First-principles data

According to r2SCAN+rVV10, the BaNb₇O₉(001) [P4/mmm]/BeO(101̄0) [P6₃mc] interface has a shortest film–substrate distance of 1.72 angstrom and an interfacial dipole of -3.26 eV.
At the r2SCAN+rVV10 level, the Mo₅Si₃(101) [I4/mcm]/LaPt₂(111) [Fd3̄m] interface shows a shortest film–substrate distance of 2.43 angstrom.
At the r2SCAN+rVV10 level, Pnma Ir2Si(010) on Fm-3m GeTe(110) shows a shortest film–substrate distance of 2.44 angstrom and an interfacial dipole of 0.491 eV.
At the r2SCAN+rVV10 level, the ScGe₂(010) [Cmcm]/CuSbS₂(001) [Pnma] interface shows a shortest film–substrate distance of 2.42 angstrom and an interfacial dipole of -1.61 eV.
According to r2SCAN+rVV10, the C(111) [Fd3̄m]/SrZnO₂(001) [Pnma] interface has a shortest film–substrate distance of 1.38 angstrom.
According to r2SCAN+rVV10, the C(111) [Fd3̄m]/MgGeO₃(110) [C2/c] interface has a shortest film–substrate distance of 1.39 angstrom.
According to r2SCAN+rVV10, Pm-3m FeCo(110) on P63/mmc WSe2(0001) has a shortest film–substrate distance of 2.49 angstrom and an interfacial dipole of 0.657 eV.
At the r2SCAN+rVV10 level, the MnAs(101̄0) [P6₃/mmc]/C(100) [Fd3̄m] interface shows a shortest film–substrate distance of 1.89 angstrom.
At the r2SCAN+rVV10 level, I4/mcm Zr2Si(101) on P63mc AlN(10-10) shows a shortest film–substrate distance of 2.12 angstrom and an interfacial dipole of -0.380 eV.
At the r2SCAN+rVV10 level, the ScGe₂(010) [Cmcm]/CaMg₂N₂(101̄1) [P3̄m1] interface, coincidence cell 3 shows a shortest film–substrate distance of 1.86 angstrom and an interfacial dipole of 2.07 eV.
At the r2SCAN+rVV10 level, the W₂C(010) [Pbcn]/Ca₂V₂O₇(101) [P1̄] interface, coincidence cell 2 shows a shortest film–substrate distance of 1.87 angstrom.
According to r2SCAN+rVV10, the WB(001) [I4₁/amd]/In₄Sn₃O₁₂(011̄) [P1̄] interface has a shortest film–substrate distance of 1.39 angstrom and an interfacial dipole of -0.801 eV.
According to r2SCAN+rVV10, the RuAl(110) [Pm3̄m]/Ca₂AsI(101̄4) [R3̄m] interface has a shortest film–substrate distance of 2.55 angstrom and an interfacial dipole of 1.81 eV.
According to r2SCAN+rVV10, the CoAl(110) [Pm3̄m]/CaGa₂As₂(112̄0) [R3̄m] interface has a shortest film–substrate distance of 2.34 angstrom and an interfacial dipole of 1.40 eV.
According to r2SCAN+rVV10, the PtSe₂(0001) [P3̄m1]/SnO₂(110) [P4₂/mnm] interface, coincidence cell 2 has a shortest film–substrate distance of 2.69 angstrom and an interfacial dipole of -1.06 eV.
According to r2SCAN+rVV10, the Ta(100) [Im3̄m]/CaPtF₆(112̄0) [R3̄] interface has a shortest film–substrate distance of 1.95 angstrom and an interfacial dipole of -1.97 eV.